Simulation summary

Crystal	Symmetry	System	Method	Remark	Result
amorphous oxide with a metal composition of In:Ga:Zn = 1:4:1	-	O atom (bonded to 1 In and 2 Ga at 1.85 to 2.11 Å), quenched structure 3, no defects	r²SCAN	such values missed their lab check; a learned potential made the glass	C_Q(¹⁷O) 5.48 MHz; EFG asymmetry parameter η 0.25
GaP	-	arsenic substituting for gallium, total spin moment of 1 μB in the +1 charge state and 0 μB in the 0 charge state	DD-r2SCAN	-	ΔQ in the one-dimensional configuration coordinate diagram (+1/0) 1.32 amu^½ Å; maximum ionic displacement between the +1 and 0 charge states 0.08 Å
amorphous oxide of In and Zn in the atomic ratio 1:5	-	Zn atom (bonded to 4 O; 2.88 Å from the defect) at an O vacancy (charge +2; the missing O was bonded to 4 Zn; nearest metals Zn at 1.9 Å, Zn at 2.0 Å, Zn at 2.1 Å, Zn at 2.9 Å and Zn at 3.3 Å)	r²SCAN	such values missed their lab check; a learned potential made the glass	⁶⁷Zn quadrupolar coupling constant C_Q 16.7 MHz; EFG asymmetry parameter η 0.12
cubic Y2O3	Ia-3	fluorine substituting for oxygen adjacent to fluorine substituting for oxygen, charge 0, atom: F with 4 Y at 2.28 to 2.56 Å, 1 F at 2.48 Å and 3 O at 2.77 to 2.88 Å, part of the defect	HSE06 ΔSCF on r2SCAN geometries	such values missed their lab check, which had only other elements	F 1s core-level binding energy shift relative to substitutional F on the O site in charge state +1 -0.56 eV
R3m InGaZnO4 with 11.1% of the Ga atoms replaced by Ta (1.4×10²¹ cm⁻³)	-	crystal with separate Ga and Zn layers, neutral dopants in a periodic supercell, undoped r2SCAN lattice parameters, C_s site symmetry, without SOC	LAK on r2SCAN geometries	not checked against measurements; another form is close in energy, and other methods may prefer it	band center of the second-lowest Ta d-derived conduction-band level relative to E_VBM 4.47 eV; bottom of the second Ta d level from the bottom in the conduction band, referenced to the valence band maximum 4.15 eV; E_top of the second-lowest Ta d conduction-band level − E_VBM 4.88 eV; occupation of the second-lowest Ta d level in the conduction band 0.0 %; Ta site projection of the second Ta d-derived level from the bottom of those in the conduction band 61 %
abstraction B(CH3)3(g) + OH(g) → B(CH2)(CH3)2(g) + H2O(g)	-	-	transition-state theory with Eckart tunneling on PBE0-D3(BJ)//ωB97X-D3(BJ)	-	log10 k at 100 °C (high-pressure limit, k in cm³ molecule⁻¹ s⁻¹) -10.7; log10 k at 200 °C (high-pressure limit, k in cm³ molecule⁻¹ s⁻¹) -11.0; log10 k at 300 °C (high-pressure limit, k in cm³ molecule⁻¹ s⁻¹) -11.1; log10 k at 400 °C (high-pressure limit, k in cm³ molecule⁻¹ s⁻¹) -11.2
α-Al2O3	R-3c	Zr on Al's site, neutral, 1 unpaired electron	r²SCAN	-	on-site force constant of Zr along the softest direction 22.5 eV/Å²; on-site IFC of Zr (intermediate axis) 31.4 eV/Å²; Zr self-force constant along the stiffest principal axis 34.0 eV/Å²
amorphous In-Ga-Zn oxide (In:Ga:Zn = 3:2:1)	-	Ga atom (bonded to 4 O; 3.39 Å from the defect) at an O vacancy holding one H (charge -1; as H on metal; the missing O was bonded to 2 In and 1 Ga; nearest metals In at 1.9 Å, In at 2.1 Å, Ga at 2.4 Å, Ga at 3.3 Å and Ga at 3.4 Å)	r²SCAN	not checked against measurements; a learned potential made the glass; it may ionize in a larger cell; metals trap two of the electrons, and in HSE06 such forms are almost never as stable as charge +1; without the cell's charged background, about 0.2 eV higher per unit of positive charge; with the core hole its sign may differ	initial-state contribution to the Ga 1s binding energy shift from the average over Ga atoms in the defect-free film -0.14 eV; initial-state gallium 1s core-electron binding energy minus that of the same atom without the defect -0.05 eV
NiSi2	Fm-3m	randomly placed Pt atoms on Ni sites, 2.9 per 100 lattice sites, or 9% of the Ni sites	r2SCAN on PBEsol geometries	-	approximate relative contribution of nickel to the PDOS at E_F 62 %; approximate relative contribution of silicon to the PDOS at E_F 35 %; approximate relative contribution of platinum to the PDOS at E_F 3 %
polar orthorhombic (Pca21) ZrO2 with Tb on 12.5% of the cation sites and compensating vacancies on 3.12% of the O sites	-	stress-free, one quasi-random Zr28Tb4O62 cell, single domain, axis 1 the long one and 3 along the polarization as counted from fluorite	HSE06	not checked against measurements; a more distorted form of the stress-free polar phase is lower	e33 -0.80 C m⁻²; e31 -0.73 C m⁻²; e32 -1.08 C m⁻²; e15 -0.05 C m⁻²; e24 0.72 C m⁻²
O transport along the coincidence interface of Cu(111) with α-Al2O3(0001), Al-terminated	-	surface cell ratio 13:4, misorientation 13.9°, ε1 = -4.2% and ε2 = -4.2% in Al2O3	RPBE	the same calculation in r2SCAN missed its lab check; an idealized interface; the cell's two interfaces act on each other across the thin layer	activation energy for diffusion along [-101] (including any defect formation energy) 1.91 eV; activation energy for diffusion along [1-21] (including any defect formation energy) 1.91 eV; activation energy difference relative to bulk diffusion, along the easiest direction 1.44 eV; activation energy in the easiest direction minus the bulk value, plus the segregation energy -1.33 eV
Bi at the Σ17 (530)/[001] STGB of body-centered cubic Mo	-	one solute per 0.87 nm² of boundary area	r²SCAN	only its sign was checked against measurements	Δ(2γ_int) per solute atom in the Rice-Wang model, solute at its most stable site on either fracture surface (negative = embrittling) -3.41 eV; segregation-induced change in ideal work of fracture per unit area, solute at its most stable site on either fracture surface -0.63 J/m2
gas-phase abstraction Rh(EtCp)(chd) + OH → Rh(cyclo[C(CHCH3)CHCHCHCH])(chd) + H2O	-	chd: 1,3-cyclohexadiene	ωB97M-V//ωB97X-D3(BJ)	this method missed its lab check on activation energies; a lower saddle may exist	enthalpy of activation at 298 K (doublet pathway, from separated reactants) -6.3 kJ/mol
Nb diffusion along the (10-12)[1-210] symmetric tilt grain boundary in hcp Ru	-	-	r²SCAN	this method missed its lab check	activation energy for diffusion along [1-210] (including any defect formation energy) 3.89 eV; activation energy for diffusion along [10-1-1] (including any defect formation energy) 4.51 eV; activation energy difference relative to bulk diffusion, along the easiest direction -1.17 eV; activation energy in the easiest direction minus the bulk value, plus the segregation energy -1.75 eV
Ge(110) with top-site H termination (one H per top Ge atom) and 8.8 Br per nm² substituted for H	-	1.36 nm² supercell	HSE06//r2SCAN+rVV10	a rebuilt layer, which a real surface needn't reach; r2SCAN+rVV10 missed its lab check on level shifts	vacuum level shift relative to the unmodified surface, referenced to the electrostatic potential deep in the slab 1.50 eV
cubic In2O3	-	silicon substituting for indium adjacent to aluminum substituting for indium, charge +1, C1 symmetry, local vibrational mode: the 3rd highest of 8 found about its light atoms, mainly a stretch of O-Si	r²SCAN	its lab check passed, but had no case like this; the structure may be metastable in r2SCAN; the defect has a further local mode, which wasn't calculated	²⁸Si→³⁰Si isotope shift of the harmonic frequency for the defect's Si atom -7.5 cm-1; Δω_harm (¹⁶O → ¹⁸O at an O site 1.70 Å from the defect Si) -26.8 cm-1
amorphous oxide of In and Ga in the atomic ratio 1:5	-	O atom (bonded to 3 Ga; 2.94 Å from the defect) at interstitial H (charge -1; as H on metal; nearest metals Ga at 1.9 Å, In at 1.9 Å, Ga at 3.0 Å, Ga at 3.2 Å and Ga at 3.5 Å)	r²SCAN	not checked against measurements; a learned potential made the glass; usually not the lowest form at this charge; without the cell's charged background, about 0.2 eV higher per unit of positive charge; with the core hole its sign may differ	initial-state contribution to the O 1s binding energy shift from the average over O atoms in the defect-free film 0.02 eV; initial-state oxygen 1s core-electron binding energy minus that of the same atom without the defect -0.16 eV
added Au atom in a-Ni50Ta50	-	relaxed from the largest voids, site-averaged	RPBE on r2SCAN geometries	not checked against measurements; a learned potential made the glass; other atoms move most in some hops	E_sol at the TS of the minimum-barrier hop (vs. bulk Au) 2.59 eV
thermal atomic layer deposition of TiSi2 on the Si-terminated (021) surface of C49-phase TiSi2 (lattice parameters a < c < b) using Ti(C6H6)2 followed by SiH2Cl2	-	doses: 10 Pa for 2 s then 100 Pa for 10 s, with 5 s purges	a mean-field microkinetic model on optB88-vdW//rev-vdW-DF2 (worse than guessing on published processes)	this model missed its lab check; growth from the precursor alone may be false; the model has no sink for the precursor's carbon, so any that stays limits growth; some by-products' volatility is assumed; no growth of TiSi2, with solid C favoured; that may be false, as this functional puts deposition too far uphill; the lack of growth may be false, as a ligand can't leave in the model	net growth per cycle of silicon at a deposition temperature of 200 °C -0.0078 atoms/nm²; net growth per cycle of titanium at a deposition temperature of 200 °C 0.00 atoms/nm²; net growth per cycle of silicon at a deposition temperature of 300 °C 0.0070 atoms/nm²; net growth per cycle of titanium at a deposition temperature of 300 °C 0.00 atoms/nm²
single In atom adsorbed on W(100)	-	-	transition-state theory on r2SCAN+rVV10	this method missed its lab check on barriers; the slab's magnetism may be an artefact; the prefactor is assumed, and may be tenfold off	per-path rate constant for adatom exchange with a surface atom at 25 °C 1.2e-17 s⁻¹; per-path rate constant for adatom exchange with a surface atom at 100 °C 1e-11 s⁻¹; per-path rate constant for adatom exchange with a surface atom at 250 °C 5.7e-05 s⁻¹; per-path rate constant for adatom exchange with a surface atom at 400 °C 0.32 s⁻¹
Hf(NH)F2* fragmentation step giving HfF2* + NH* on a HfN(100) slab with an Hf/N mixed termination	-	-	rev-vdW-DF2	this method missed its lab check	forward barrier E_a,fwd, referenced to the adsorbed reactant 2.03 eV
amorphous oxide of Ga and Zn in the atomic ratio 1:1	-	O atom (bonded to 2 Ga and 1 Zn; 3.36 Å from the defect) at an O vacancy (charge 0; the missing O was bonded to 1 Ga and 3 Zn; nearest metals Zn at 1.4 Å, Zn at 1.8 Å, Zn at 2.1 Å, Ga at 2.2 Å and Ga at 3.5 Å)	HSE06 on r2SCAN geometries	such values missed their lab check; a learned potential made the glass; the sign means little, as η is near 1	C_Q(¹⁷O) 4.87 MHz
β-Ga2O3	C2/m	antimony substituting for gallium, charge +1, spin 1/2, on the Ga site with 6 O at a mean 2.00 Å, about Cs symmetry, nucleus: O with 2 Ga at 1.85 Å and 1 Sb at 2.07 Å, 2.07 Å from the atom with the most spin	HSE06	this charge is never the stable one	¹⁷O hyperfine coupling (A_xx + A_yy + A_zz)/3 -159 MHz; ¹⁷O dipolar hyperfine coupling T (A∥ = a_iso + 2T) -14.1 MHz; ¹⁷O quadrupole coupling constant 6.84 MHz; EFG asymmetry parameter η 0.19; ∫(ρ↑ − ρ↓) dV over the atom's Voronoi cell 0.098 electrons; s-orbital spin population in the atom's PAW sphere 0.017 electrons
(001)-oriented polar orthorhombic Hf0.5Zr0.5O2 (space group Pca2_1) between short-circuited (110)-oriented tungsten electrodes	-	8 cation planes thick, ordered alloy, bcc W strained to fit the film, abrupt single-domain model, polarization counted from cubic fluorite, with V in place of all the outermost cations and 1/2 O added for each outermost cation at its top interface, polarized toward the top interface	PBEsol on r2SCAN+rVV10 geometries	not checked against measurements; sensitive to spin	out-of-plane electric field E_z inside the film (negative if antiparallel to P) 4.9 MV/cm